Relaxed structures from a DFT study of a neutral Al atom on Ga's site in clean GaAs(110), strained by −3.0% in its plane

They can include metastable forms and reference structures, such as a clean host or a free molecule. Learned potentials proposed many of the starting structures, and made any amorphous part.

A slab (AlAs54Ga53H12), relaxed in r2SCAN+rVV10 with the first 24 atoms held:
120
Lattice="11.6212 0 0 0 10.9565 0 0 0 30" pbc="T T F"
H 0 0.875 6
H 3.874 0.875 6
H 7.747 0.875 6
H 1.937 3.256 6.033
H 5.811 3.256 6.033
H 9.684 3.256 6.033
H 0 6.354 6
H 3.874 6.354 6
H 7.747 6.354 6
H 1.937 8.734 6.033
H 5.811 8.734 6.033
H 9.684 8.734 6.033
Ga 0 0 7.303
Ga 3.874 0 7.303
Ga 7.747 0 7.303
As 1.937 4.109 7.303
As 5.811 4.109 7.303
As 9.684 4.109 7.303
Ga 0 5.478 7.303
Ga 3.874 5.478 7.303
Ga 7.747 5.478 7.303
As 1.937 9.587 7.303
As 5.811 9.587 7.303
As 9.684 9.587 7.303
As 0 1.261 9.349
As 3.874 1.261 9.35
As 7.747 1.261 9.35
Ga 1.937 2.674 9.281
Ga 5.811 2.674 9.281
Ga 9.684 2.674 9.281
As 0 6.739 9.349
As 3.874 6.739 9.35
As 7.747 6.739 9.35
Ga 1.937 8.153 9.281
Ga 5.811 8.153 9.281
Ga 9.684 8.153 9.281
As 1.937 3.993 11.334
As 5.811 3.993 11.334
As 9.684 3.993 11.334
As 1.937 9.471 11.333
As 5.811 9.471 11.333
As 9.684 9.471 11.334
Ga 0 5.406 11.368
Ga 3.874 5.406 11.369
Ga 7.747 5.406 11.369
Ga 0 10.884 11.368
Ga 3.874 10.885 11.368
Ga 7.748 10.885 11.369
As 0 1.258 13.391
As 3.874 1.258 13.39
As 7.747 1.258 13.391
Ga 1.937 2.67 13.377
Ga 5.81 2.67 13.377
Ga 9.684 2.67 13.377
As 0 6.736 13.391
As 3.874 6.736 13.391
As 7.747 6.736 13.391
Ga 1.937 8.148 13.377
Ga 5.81 8.148 13.377
Ga 9.684 8.148 13.377
As 1.937 3.991 15.422
As 5.811 3.991 15.422
As 9.684 3.99 15.422
Ga 0 5.403 15.414
Ga 3.874 5.403 15.414
Ga 7.748 5.403 15.414
As 1.937 9.469 15.422
As 5.811 9.469 15.422
As 9.684 9.469 15.422
Ga 0 10.881 15.414
Ga 3.874 10.881 15.414
Ga 7.748 10.881 15.414
As 0 1.257 17.438
As 3.874 1.258 17.437
As 7.747 1.257 17.438
As 0 6.735 17.438
As 3.874 6.737 17.438
As 7.748 6.735 17.438
Ga 1.937 2.67 17.47
Ga 5.811 2.67 17.47
Ga 9.684 2.671 17.471
Ga 1.936 8.149 17.469
Ga 5.811 8.149 17.469
Ga 9.684 8.149 17.471
As 1.938 3.978 19.525
As 5.81 3.978 19.525
As 9.684 3.977 19.526
Ga 0 5.4 19.455
Ga 3.874 5.403 19.454
Ga 7.748 5.4 19.455
As 1.936 9.456 19.524
As 5.812 9.457 19.524
As 9.684 9.455 19.526
Ga -0.001 10.88 19.455
Ga 3.874 10.878 19.453
Ga 7.749 10.88 19.455
As 0.001 1.268 21.488
As 3.874 1.264 21.488
As 7.746 1.268 21.488
As 0.001 6.743 21.49
As 3.874 6.737 21.496
As 7.746 6.743 21.49
Ga 1.939 2.698 21.634
Ga 5.808 2.698 21.633
Ga 9.684 2.697 21.634
Ga 1.939 8.174 21.626
Ga 5.809 8.174 21.626
Ga 9.684 8.173 21.631
Ga 0.002 4.997 23.139
Al 3.874 4.984 23.144
Ga 7.746 4.998 23.139
Ga 0.001 10.477 23.133
Ga 3.874 10.474 23.134
Ga 7.748 10.477 23.133
As 1.931 3.786 23.85
As 5.818 3.786 23.849
As 9.685 3.799 23.845
As 1.937 9.271 23.839
As 5.811 9.271 23.839
As 9.684 9.274 23.842

A slab (AlAs54Ga53H12), relaxed in r2SCAN+rVV10 with the first 24 atoms held:
120
Lattice="11.6212 0 0 0 10.9565 0 0 0 30" pbc="T T F"
H 0 0.875 6
H 3.874 0.875 6
H 7.747 0.875 6
H 1.937 3.256 6.033
H 5.811 3.256 6.033
H 9.684 3.256 6.033
H 0 6.354 6
H 3.874 6.354 6
H 7.747 6.354 6
H 1.937 8.734 6.033
H 5.811 8.734 6.033
H 9.684 8.734 6.033
Ga 0 0 7.303
Ga 3.874 0 7.303
Ga 7.747 0 7.303
As 1.937 4.109 7.303
As 5.811 4.109 7.303
As 9.684 4.109 7.303
Ga 0 5.478 7.303
Ga 3.874 5.478 7.303
Ga 7.747 5.478 7.303
As 1.937 9.587 7.303
As 5.811 9.587 7.303
As 9.684 9.587 7.303
As 0 1.261 9.349
As 3.874 1.261 9.35
As 7.747 1.261 9.349
Ga 1.937 2.675 9.281
Ga 5.811 2.674 9.281
Ga 9.684 2.674 9.281
As 0 6.739 9.349
As 3.874 6.739 9.35
As 7.747 6.739 9.35
Ga 1.937 8.153 9.281
Ga 5.811 8.153 9.281
Ga 9.684 8.153 9.281
As 1.937 3.993 11.334
As 5.811 3.993 11.334
As 9.684 3.993 11.334
As 1.937 9.471 11.333
As 5.811 9.471 11.333
As 9.684 9.471 11.333
Ga 0 5.406 11.368
Ga 3.874 5.406 11.368
Ga 7.747 5.406 11.369
Ga 0 10.885 11.368
Ga 3.874 10.885 11.369
Ga 7.748 10.885 11.368
As 0 1.257 13.391
As 3.874 1.257 13.391
As 7.747 1.257 13.391
Ga 1.937 2.669 13.378
Ga 5.811 2.67 13.377
Ga 9.684 2.67 13.377
As 0 6.736 13.39
As 3.874 6.736 13.39
As 7.747 6.736 13.39
Ga 1.937 8.148 13.377
Ga 5.81 8.148 13.377
Ga 9.684 8.148 13.377
As 1.937 3.991 15.422
As 5.811 3.991 15.421
As 9.684 3.991 15.422
Ga 0 5.403 15.414
Ga 3.874 5.403 15.413
Ga 7.747 5.403 15.414
As 1.937 9.469 15.422
As 5.81 9.469 15.422
As 9.685 9.469 15.422
Ga 0 10.882 15.415
Ga 3.873 10.882 15.415
Ga 7.747 10.881 15.414
As 0 1.258 17.438
As 3.873 1.258 17.438
As 7.747 1.259 17.436
As 0 6.736 17.437
As 3.873 6.735 17.437
As 7.747 6.735 17.437
Ga 1.937 2.672 17.471
Ga 5.81 2.671 17.469
Ga 9.684 2.671 17.47
Ga 1.937 8.149 17.47
Ga 5.81 8.148 17.47
Ga 9.684 8.148 17.47
As 1.937 3.97 19.532
As 5.811 3.976 19.525
As 9.685 3.976 19.525
Ga 0.002 5.399 19.451
Ga 3.872 5.399 19.452
Ga 7.748 5.399 19.453
As 1.937 9.457 19.524
As 5.812 9.457 19.523
As 9.684 9.457 19.523
Ga -0.001 10.879 19.454
Ga 3.875 10.879 19.455
Ga 7.748 10.881 19.452
As 0.004 1.263 21.492
As 3.87 1.263 21.492
As 7.748 1.264 21.488
As 3.876 6.748 21.483
As 7.748 6.743 21.487
As 11.619 6.748 21.483
Al 1.937 2.699 21.649
Ga 5.811 2.692 21.63
Ga 9.685 2.692 21.63
Ga 1.937 8.175 21.629
Ga 5.813 8.177 21.628
Ga 9.682 8.177 21.629
Ga 3.88 5 23.125
Ga 7.748 4.999 23.134
Ga 11.617 5 23.125
Ga 3.877 10.47 23.134
Ga 7.748 10.475 23.135
Ga 11.619 10.47 23.134
As 1.937 3.814 23.845
As 5.812 3.796 23.841
As 9.685 3.796 23.841
As 1.937 9.27 23.841
As 5.814 9.269 23.844
As 9.682 9.269 23.844

A slab (AlAs54Ga53H12), relaxed in r2SCAN+rVV10 with the first 24 atoms held:
120
Lattice="11.6212 0 0 0 10.9565 0 0 0 30" pbc="T T F"
H 0 0.875 6
H 3.874 0.875 6
H 7.747 0.875 6
H 1.937 3.256 6.033
H 5.811 3.256 6.033
H 9.684 3.256 6.033
H 0 6.354 6
H 3.874 6.354 6
H 7.747 6.354 6
H 1.937 8.734 6.033
H 5.811 8.734 6.033
H 9.684 8.734 6.033
Ga 0 0 7.303
Ga 3.874 0 7.303
Ga 7.747 0 7.303
As 1.937 4.109 7.303
As 5.811 4.109 7.303
As 9.684 4.109 7.303
Ga 0 5.478 7.303
Ga 3.874 5.478 7.303
Ga 7.747 5.478 7.303
As 1.937 9.587 7.303
As 5.811 9.587 7.303
As 9.684 9.587 7.303
As 0 1.261 9.349
As 3.874 1.261 9.35
As 7.748 1.261 9.35
Ga 1.937 2.674 9.281
Ga 5.811 2.674 9.281
Ga 9.684 2.675 9.281
As 0 6.739 9.35
As 3.874 6.739 9.349
As 7.747 6.739 9.35
Ga 1.937 8.153 9.281
Ga 5.811 8.153 9.281
Ga 9.684 8.153 9.281
As 1.937 3.993 11.334
As 5.811 3.993 11.334
As 9.684 3.993 11.334
As 1.937 9.471 11.334
As 5.811 9.471 11.334
As 9.684 9.471 11.334
Ga 0 5.406 11.368
Ga 3.874 5.406 11.367
Ga 7.747 5.406 11.369
Ga 0 10.884 11.368
Ga 3.874 10.885 11.369
Ga 7.748 10.885 11.369
As 0 1.258 13.39
As 3.874 1.258 13.391
As 7.748 1.258 13.391
Ga 1.937 2.67 13.378
Ga 5.811 2.67 13.378
Ga 9.684 2.67 13.377
As 0 6.735 13.391
As 3.874 6.736 13.387
As 7.747 6.735 13.391
Ga 1.936 8.148 13.377
Ga 5.811 8.148 13.378
Ga 9.684 8.148 13.378
As 1.937 3.99 15.423
As 5.81 3.99 15.423
As 9.684 3.99 15.423
Ga 0 5.403 15.415
Ga 3.874 5.404 15.409
Ga 7.747 5.403 15.415
As 1.936 9.47 15.422
As 5.811 9.47 15.422
As 9.684 9.468 15.423
Ga -0.001 10.882 15.414
Ga 3.874 10.882 15.415
Ga 7.748 10.882 15.414
As 0 1.257 17.438
As 3.874 1.257 17.439
As 7.748 1.256 17.438
As 0.001 6.735 17.438
As 3.874 6.733 17.433
As 7.747 6.735 17.438
Ga 1.936 2.669 17.472
Ga 5.811 2.669 17.472
Ga 9.684 2.67 17.471
Ga 1.938 8.149 17.468
Ga 5.81 8.149 17.468
Ga 9.684 8.147 17.471
As 1.939 3.976 19.528
As 5.808 3.976 19.528
As 9.684 3.978 19.526
Ga 0.001 5.398 19.455
Al 3.874 5.406 19.459
Ga 7.747 5.398 19.454
As 1.938 9.454 19.527
As 5.81 9.454 19.527
As 9.685 9.454 19.526
Ga 0.001 10.877 19.454
Ga 3.874 10.878 19.455
Ga 7.747 10.877 19.454
As 3.874 1.264 21.49
As 7.749 1.262 21.49
As 11.62 1.262 21.49
As 0 6.742 21.49
As 3.874 6.743 21.497
As 7.747 6.742 21.49
Ga 1.934 2.693 21.633
Ga 5.813 2.693 21.632
Ga 9.684 2.695 21.63
Ga 1.936 8.175 21.636
Ga 5.812 8.175 21.636
Ga 9.684 8.173 21.632
Ga 0 4.996 23.136
Ga 3.874 4.993 23.139
Ga 7.748 4.996 23.136
Ga 3.874 10.476 23.136
Ga 7.75 10.475 23.137
Ga 11.62 10.474 23.137
As 1.935 3.792 23.845
As 5.813 3.791 23.845
As 9.685 3.792 23.843
As 1.936 9.275 23.846
As 5.812 9.275 23.846
As 9.684 9.269 23.845

A slab (AlAs54Ga53H12), relaxed in r2SCAN+rVV10 with the first 24 atoms held:
120
Lattice="11.6212 0 0 0 10.9565 0 0 0 30" pbc="T T F"
H 0 0.875 6
H 3.874 0.875 6
H 7.747 0.875 6
H 1.937 3.256 6.033
H 5.811 3.256 6.033
H 9.684 3.256 6.033
H 0 6.354 6
H 3.874 6.354 6
H 7.747 6.354 6
H 1.937 8.734 6.033
H 5.811 8.734 6.033
H 9.684 8.734 6.033
Ga 0 0 7.303
Ga 3.874 0 7.303
Ga 7.747 0 7.303
As 1.937 4.109 7.303
As 5.811 4.109 7.303
As 9.684 4.109 7.303
Ga 0 5.478 7.303
Ga 3.874 5.478 7.303
Ga 7.747 5.478 7.303
As 1.937 9.587 7.303
As 5.811 9.587 7.303
As 9.684 9.587 7.303
As 0 1.26 9.35
As 3.874 1.26 9.35
As 7.747 1.261 9.35
Ga 1.937 2.674 9.28
Ga 5.81 2.674 9.281
Ga 9.684 2.674 9.281
As 0 6.739 9.35
As 3.874 6.739 9.35
As 7.747 6.739 9.35
Ga 1.937 8.153 9.281
Ga 5.811 8.153 9.281
Ga 9.684 8.153 9.281
As 1.937 3.994 11.331
As 5.811 3.992 11.334
As 9.684 3.993 11.334
As 1.937 9.471 11.334
As 5.811 9.471 11.333
As 9.684 9.471 11.333
Ga -0.001 5.406 11.368
Ga 3.874 5.406 11.369
Ga 7.747 5.406 11.369
Ga 0 10.884 11.369
Ga 3.874 10.884 11.369
Ga 7.748 10.885 11.369
As 0 1.257 13.391
As 3.874 1.257 13.391
As 7.747 1.257 13.391
Ga 1.937 2.67 13.372
Ga 5.811 2.67 13.378
Ga 9.684 2.67 13.378
As -0.001 6.737 13.39
As 3.874 6.737 13.39
As 7.747 6.735 13.391
Ga 1.937 8.148 13.378
Ga 5.812 8.148 13.377
Ga 9.683 8.148 13.377
As 1.937 3.988 15.417
As 5.81 3.99 15.423
As 9.685 3.99 15.423
Ga 0.001 5.404 15.412
Ga 3.873 5.404 15.412
Ga 7.747 5.402 15.415
As 1.937 9.469 15.423
As 5.811 9.467 15.422
As 9.684 9.467 15.422
Ga 3.875 10.88 15.415
Ga 7.747 10.881 15.415
Ga 11.619 10.88 15.415
As 0.002 1.256 17.439
As 3.871 1.256 17.439
As 7.747 1.257 17.439
As 0.001 6.734 17.439
As 3.873 6.734 17.439
As 7.747 6.735 17.439
Al 1.937 2.675 17.472
Ga 5.81 2.668 17.471
Ga 9.684 2.668 17.471
Ga 1.937 8.148 17.471
Ga 5.81 8.148 17.472
Ga 9.685 8.148 17.471
As 1.937 3.974 19.534
As 5.81 3.977 19.526
As 9.685 3.977 19.526
Ga 0.001 5.401 19.458
Ga 3.873 5.401 19.458
Ga 7.748 5.399 19.455
As 1.937 9.455 19.527
As 5.811 9.454 19.527
As 9.684 9.454 19.527
Ga 3.875 10.878 19.456
Ga 7.748 10.878 19.455
Ga 11.62 10.878 19.456
As 0 1.265 21.491
As 3.874 1.265 21.491
As 7.747 1.265 21.49
As 0 6.744 21.491
As 3.874 6.744 21.492
As 7.747 6.742 21.49
Ga 1.937 2.697 21.641
Ga 5.811 2.696 21.632
Ga 9.684 2.696 21.632
Ga 1.937 8.174 21.632
Ga 5.812 8.174 21.633
Ga 9.683 8.174 21.633
Ga 0.001 4.997 23.137
Ga 3.874 4.997 23.137
Ga 7.748 4.996 23.136
Ga 0 10.475 23.136
Ga 3.875 10.474 23.136
Ga 7.748 10.475 23.136
As 5.811 3.794 23.844
As 9.685 3.794 23.844
As 1.937 9.272 23.844
As 5.811 9.272 23.844
As 9.684 9.272 23.844
As 1.937 3.797 23.851

A slab (AlAs54Ga53H12), relaxed in r2SCAN+rVV10 with the first 24 atoms held:
120
Lattice="11.6212 0 0 0 10.9565 0 0 0 30" pbc="T T F"
H 0 0.875 6
H 3.874 0.875 6
H 7.747 0.875 6
H 1.937 3.256 6.033
H 5.811 3.256 6.033
H 9.684 3.256 6.033
H 0 6.354 6
H 3.874 6.354 6
H 7.747 6.354 6
H 1.937 8.734 6.033
H 5.811 8.734 6.033
H 9.684 8.734 6.033
Ga 0 0 7.303
Ga 3.874 0 7.303
Ga 7.747 0 7.303
As 1.937 4.109 7.303
As 5.811 4.109 7.303
As 9.684 4.109 7.303
Ga 0 5.478 7.303
Ga 3.874 5.478 7.303
Ga 7.747 5.478 7.303
As 1.937 9.587 7.303
As 5.811 9.587 7.303
As 9.684 9.587 7.303
As -0.001 1.26 9.35
As 3.874 1.26 9.35
As 7.747 1.26 9.35
Ga 1.937 2.673 9.277
Ga 5.811 2.674 9.281
Ga 9.684 2.675 9.281
As -0.001 6.74 9.349
As 3.875 6.74 9.349
As 7.747 6.738 9.35
Ga 1.937 8.153 9.282
Ga 5.812 8.153 9.281
Ga 9.683 8.153 9.281
As 1.937 3.99 11.329
As 5.81 3.993 11.335
As 9.685 3.993 11.334
As 1.937 9.471 11.335
As 5.811 9.47 11.334
As 9.684 9.47 11.334
Ga 0.001 5.407 11.366
Ga 3.873 5.407 11.366
Ga 7.747 5.406 11.37
Ga 3.876 10.883 11.369
Ga 7.748 10.885 11.37
Ga 11.619 10.883 11.369
As 0.002 1.256 13.392
As 3.872 1.256 13.392
As 7.747 1.258 13.392
Al 1.937 2.674 13.379
Ga 5.811 2.668 13.379
Ga 9.684 2.668 13.379
As 0 6.734 13.392
As 3.873 6.734 13.392
As 7.747 6.735 13.392
Ga 1.937 8.148 13.379
Ga 5.81 8.147 13.379
Ga 9.685 8.147 13.379
As 1.937 3.988 15.43
As 5.81 3.99 15.424
As 9.685 3.99 15.424
Ga 0.001 5.404 15.419
Ga 3.873 5.404 15.418
Ga 7.747 5.402 15.416
As 1.937 9.469 15.424
As 5.811 9.467 15.425
As 9.684 9.467 15.425
Ga 3.875 10.88 15.416
Ga 7.747 10.881 15.416
Ga 11.619 10.88 15.416
As 0 1.257 17.44
As 3.874 1.257 17.44
As 7.747 1.257 17.439
As -0.001 6.737 17.441
As 3.874 6.737 17.441
As 7.747 6.734 17.44
Ga 1.937 2.67 17.479
Ga 5.81 2.67 17.472
Ga 9.684 2.67 17.472
Ga 1.937 8.149 17.472
Ga 5.811 8.148 17.473
Ga 9.683 8.149 17.473
As 1.937 3.978 19.531
As 5.811 3.977 19.527
As 9.684 3.977 19.527
Ga 0 5.4 19.456
Ga 3.874 5.4 19.457
Ga 7.748 5.4 19.456
As 1.937 9.455 19.527
As 5.811 9.456 19.528
As 9.684 9.456 19.528
Ga 0 10.879 19.456
Ga 3.874 10.879 19.457
Ga 7.748 10.879 19.456
As 0 1.265 21.491
As 3.874 1.265 21.491
As 7.747 1.265 21.491
As 0 6.743 21.491
As 3.874 6.743 21.491
As 7.747 6.743 21.49
Ga 1.937 2.695 21.636
Ga 5.811 2.696 21.633
Ga 9.684 2.696 21.633
Ga 1.937 8.174 21.633
Ga 5.811 8.174 21.633
Ga 9.684 8.174 21.633
Ga 0.001 4.997 23.137
Ga 3.874 4.997 23.137
Ga 7.748 4.997 23.136
Ga 0 10.474 23.137
Ga 3.874 10.474 23.136
Ga 7.748 10.475 23.137
As 1.937 3.795 23.847
As 5.811 3.794 23.845
As 9.685 3.794 23.845
As 1.937 9.272 23.845
As 5.811 9.272 23.845
As 9.684 9.272 23.845
